Simulation summary

Calculations on A15 Mo3Pt with r²SCAN yield a shear modulus of 90 GPa and a Young's modulus E of 244 GPa.
Calculations on MnNbF6 in Fm-3m with r2SCAN+U yield an enthalpy of formation of -3.1 eV per atom.
Calculations on TmFe4B in P6/mmm with r²SCAN yield a shear modulus of 93 GPa and a Young's modulus E of 232 GPa.
With r²SCAN, we obtain for LiCuGe in P4/nmm a bulk elastic modulus of 38 GPa.
Calculations on Ta3W13 in Pm-3m with r²SCAN yield a shear modulus of 140 GPa and a Young's modulus E of 363 GPa.
Calculations on ScAl3N4 in Cm with r2SCAN, Reuss's bound at 300 K yield a bulk modulus (Reuss bound) at 300 K calculated with r²SCAN of 181.0 GPa.
Calculations on RbInMo2O8 in P-3m1 with r²SCAN yield an enthalpy of formation of -2.1 eV per atom.
With HSE, we obtain for PbSnO4 in Cmmm a calculated band-gap energy of 1.2 eV.
With HSE, we obtain for CsH2AsO4 in Fdd2 a calculated band-gap energy of 6.1 eV.
Calculations on Sr2Sn(OH)8 in P21/c with r2SCAN+rVV10 yield a magnetic moment per atom of 0.0 μB/atom.
With r2SCAN+rVV10, we obtain for FeSbS in P21/c a shear modulus of 108 GPa and a Young's modulus E of 255 GPa.
Calculations on LiFe2I6 in C2/c with HSE yield a calculated band-gap energy of 2.0 eV.
With r2SCAN+U, we obtain for HfV2O6 in C2/m a cell volume per atom of 14 Å³ per atom.
With HSE, we obtain for ErAlO3 in Pnma (remark: 4f levels left out) a calculated minimum direct energy gap of 7.83 eV.
Calculations on Mg5O4(OH)2 in P-3m1 with r2SCAN+rVV10 yield an enthalpy of formation of -2.6 eV per atom.
Calculations on Mn4Fe3 in P1 with r²SCAN yield a crystal density of 7.01 g cm⁻³, an E_compound − E_competing phases of 155 meV per atom, an atomisation energy per atom of 3.69 eV per atom and an electronic density of states at the Fermi level N(EF) of 0.68 per eV per atom.
With r2SCAN+rVV10, we obtain for ZnSiAsP in I212121 a bulk elastic modulus of 87 GPa.
Calculations on Ru2O5 in C2/c with r²SCAN yield a crystal density of 6.33 g cm⁻³, an E_compound − E_competing phases of -4 meV per atom, an atomisation energy per atom of 4.86 eV per atom and an electronic density of states at the Fermi level N(EF) of 0.05 per eV per atom.
With r²SCAN, we obtain for Ba6Y2Ga4O15 in P2/c a magnetic moment per atom of 0.0 μB/atom.
With r2SCAN+rVV10, we obtain for the (021) surface plane of Na2PdSe2 in Cmc21 a surface energy of 0.5 J/m2.
With r²SCAN, we obtain for the (101) surface plane of Ni4GeB in P21/m (spin polarisation off) a workfunction of 4.9 eV.
With r²SCAN, we obtain for the (102) surface plane of HfPdAl in Amm2 a surface energy of 1.9 J/m2.
With r2SCAN+rVV10, we obtain for GdHfF7 in P21 an enthalpy of formation of -4.2 eV per atom.
Calculations on ordered Ge0.25Si0.75 in P-4m2 with r²SCAN yield a shear modulus of 66 GPa and a Young's modulus E of 160 GPa.